formula, symmetry, theory, remark, result
Bi3O4Br, "P4/mmm, #123", mTASK, -, hole mass (harmonic mean over directions) 2.999 m_e; median energy of the optical transitions 7.672 eV
Zr3GeO8, "P-43m, #215", DFT-LDA, doubtful, hole mass (harmonic mean over directions) 2.679 m_e
Zn3CdS2Se2, "Amm2, #38", MGGAC, -, hole mass (harmonic mean over directions) 0.459 m_e
SiBiSe3, "R-3, #148", rVV10, -, hole mass (harmonic mean over directions) 0.267 m_e; shear modulus (Hill average) 14.54 GPa; Young's modulus (Hill average) 37.51 GPa; elastic constant C11 73.25 GPa; elastic constant C12 27.71 GPa